DFT results

At the PBEsol + transition-state theory with r2SCAN vibrations level, orthorhombic ZrAl (space group Cmcm) (Al-rich by 0.2 at.%) (remark: the same calculation in r2SCAN missed its lab check on diffusion in compounds; a lower path may exist) shows a Arrhenius activation energy at 300 °C of the net-transport (not tracer) diffusivity of Zr (along a) of 3.78 eV, a log10 of the net-transport (not tracer) diffusivity of Zr in cm²/s at 100 °C (along a) of -53.6, a log10 of the net-transport (not tracer) diffusivity of Zr in cm²/s at 300 °C (along a) of -35.9 and a log10 of the net-transport (not tracer) diffusivity of Zr in cm²/s at 400 °C (along a) of -30.9.
At the PBEsol + transition-state theory with r2SCAN vibrations level, tetragonal Al$_3$Zr (space group I4/mmm) (tetragonal D0_23, Al excess of 0.2 at.%) (remark: the same calculation in r2SCAN missed its lab check on diffusion in compounds; a lower path may exist) shows a Arrhenius activation energy at 300 °C of the net-transport (not tracer) diffusivity of Zr (in the basal plane) of 3.56 eV, a log10 of the net-transport (not tracer) diffusivity of Zr in cm²/s at 100 °C (in the basal plane) of -50.2, a log10 of the net-transport (not tracer) diffusivity of Zr in cm²/s at 300 °C (in the basal plane) of -33.7 and a log10 of the net-transport (not tracer) diffusivity of Zr in cm²/s at 400 °C (in the basal plane) of -29.0.